Computed values

crystal & case & method & remark & difference in gas-referenced transition-state energy between the covered and clean surfaces (covered − clean) [eV] \\
\hline
reaction Ru(EtCp)(dmpd)* → Ru(dmpd)* + (EtCp)* on Ru(0001) precovered with 0.6 dmpd per nm² & 1.59 nm² cell, dmpd: 2,4-dimethylpentadienyl & RPBE//rev-vdW-DF2 & DFT didn't follow the whole path; the saddle is mainly another motion than the bond's breaking; it binds differently on the clean surface; the clean surface's value is doubtful & 0.58 \\